First-principles data

decomposition of adsorbed N(CH₃)₂ to adsorbed CH₃NCH₂ and adsorbed H on silicon-terminated NbSi₂(10-12) with 13.7 preadsorbed silicon atoms per square nanometer, periodic surface cell of 1.53 square nanometres by optB88-vdW//rev-vdW-DF2 (remark: not checked against measurements; the surface itself rearranges; the layer rearranges into a higher form than its reference, and a lower one may exist; the layer rearranges into a lower form than its reference; the layer has a lower arrangement that the search missed) => energy change of the surface reaction, each species adsorbed on its own -0.01 eV
amorphous InGaZnO₄ (a-InGaZnO₄), O atom (bonded to 1 In, 1 Ga and 2 Zn; 3.10 Å from the defect) at an O vacancy holding one H (charge -1; as H on metal; the missing O was bonded to 2 In, 1 Ga and 1 Zn; nearest metals In at 1.8 Å, Zn at 1.9 Å, Ga at 2.3 Å, In at 2.6 Å and Zn at 3.0 Å) by LAK on r2SCAN geometries (remark: such values missed their lab check; a learned potential made the glass; it may ionize in a larger cell; metals trap two of the electrons, and in HSE06 such forms are almost never as stable as charge +1; the sign means little, as η is near 1) => C_Q(¹⁷O) -2.08 MHz
β-Si₃N₄(0001) functionalized with NH₂ at 6.0/nm² and NH at 6.0/nm², band of the symmetric N-H stretch of hydrogen-bonded NH2 bonded to Si (one mode per cell) at the reacting site after the step N-H* + Si(nPr)(OMe)3 → N-Si(nPr)(OMe)2* + MeOH, slab model with a cell area of 1.5 nm² by rev-vdW-DF2 (remark: not checked against measurements; the product may have lower forms) => IIR per cell (E ⊥ surface) 17 km/mol
α-cristobalite SiO₂(101) surface with 4.9 single silanol groups per nm², band of the bend of OH bonded to Si (mixed with the Si-O stretch of OH bonded to Si; motion of the slab's own bonds; 4 modes per cell) at the reacting site after the step O-SiMe3* + SiCl4 → O-SiCl3* + SiMe3Cl (earlier: SiMe3(NMe2) binds at O-H and loses NMe2 as HNMe2), slab model with a cell area of 1.6 nm² by GGA-PBEsol (remark: such values missed their lab check in r2SCAN+rVV10; the product may have lower forms) => mean harmonic wavenumber weighted by IR intensity 871 cm^-1
amorphous 2:1:1 indium-gallium-zinc oxide, O atom (bonded to 1 In and 2 Ga; 3.30 Å from the defect) at an O vacancy with one H 2.6 Å away (charge -1; as H on metal; the missing O was bonded to 3 In; the metals nearest to the vacant site are In at 1.7 Å, In at 1.8 Å, In at 2.3 Å, In at 3.1 Å and Ga at 3.4 Å) by HSE06 on r2SCAN geometries (remark: such values missed their lab check; a learned potential made the glass; it may ionize in a larger cell; metals trap two of the electrons, and in HSE06 such forms are almost never as stable as charge +1) => C_Q(¹⁷O) 4.73 MHz
diffusion of the interstitial F in bulk CoSi2 by RPBE (remark: the same calculation in r2SCAN missed its lab check; some host atoms leave their sites in the lowest form) => migration energy barrier 1.36 eV
m-HfO₂(001) between two Ti₃AlC(001) contacts, Al atom (bonded to 8 Ti at 2.65 to 2.81 Å and 1 Y at 3.41 Å; bonded to the added Y; 0.3 Å into the electrode from the electrode's outer plane) at Y on Hf's site (2.9 Å into the monoclinic HfO2(001) from the electrode's outer plane) in a stack by LAK ΔSCF on r2SCAN geometries (remark: atoms' shifts narrowly missed their lab check; one small model of the interface; the stack's own moments are left out) => Al 2p XPS peak position in binding energy (EF = 0, calibrated to one measured peak) 71.48 eV
clean Ti(0001) surface, O atom (bonded to 3 Ti of the surface) of reacted acetylacetone (enol) (split into C5H7O (on Ti), O (on Ti) and H (on Ti)), θ = 0.84 nm⁻² by r2SCAN on r2SCAN+rVV10 geometries (remark: other products may be lower) => Bader effective charge of oxygen in the ground state -1.25 e, final-state Bader charge of O, including the core-hole charge -0.82 e, Bader electrons gained by the adsorbate upon core-hole creation (overestimates the charge transfer) 0.61
gas-phase protolysis MoO2(acac)2 + (CH3)3CNH2 → MoO2((CH3)3CNH)(acac) + Hacac, Hacac: acetylacetone (enol), acac: acetylacetonate by PW6B95-D3(BJ)//ωB97X-D3(BJ) (remark: the same calculation in ωB97M-V missed its lab check on transition metals' reaction enthalpies) => enthalpy of reaction at 298 K 56.3 kJ/mol
amorphous Ga-Zn oxide (Ga:Zn = 1:5), Zn atom (bonded to 4 O; 3.91 Å from the defect) (the higher in coupling of 2 such) at an O vacancy holding two H (charge +2; as one H on metal and a hydroxyl; the missing O was bonded to 4 Zn; nearest metals Zn at 1.9 Å, Zn at 2.0 Å, Zn at 2.4 Å, Zn at 2.7 Å and Zn at 3.5 Å) by HSE06 on r2SCAN geometries (remark: such values missed their lab check; a learned potential made the glass) => ⁶⁷Zn quadrupolar coupling constant C_Q 33.8 MHz
bare TiN(100) surface, surface Ti atom (bonded to 5 N, and to Ga of the adsorbate; 0.1 Å below the adsorbate-free surface's top heavy atom) beside intact adsorbed GaCl3, θ = 0.86 nm⁻² by r2SCAN ΔSCF on r2SCAN+rVV10 geometries (remark: its lab check passed, but had no case like this; partly dissociated, with a bond stretched by over 18%; at best metastable, as a reacted form is lower) => Ti 2p3/2 core-level shift with respect to the substrate line 0.14 eV, Ti 2p3/2 CLS in the initial-state approximation, relative to the substrate peak 0.21 eV, Ti 2p3/2 final-state shift vs. the substrate line -0.07 eV
amorphous In-Zn oxide (In:Zn = 2:1), O atom (bonded to 3 In and 1 Zn; to 2 In and 1 Zn without the defect; 3.61 Å from the defect) at an O vacancy holding two H (charge +2; as one H on metal and a hydroxyl; the missing O was bonded to 2 In and 2 Zn; nearest metals Zn at 2.2 Å, In at 2.2 Å, Zn at 2.3 Å, In at 2.6 Å and In at 2.9 Å) by HSE06 on r2SCAN geometries (remark: such values missed their lab check; a learned potential made the glass; includes a lasting rearrangement of the glass) => C_Q(¹⁷O) 3.60 MHz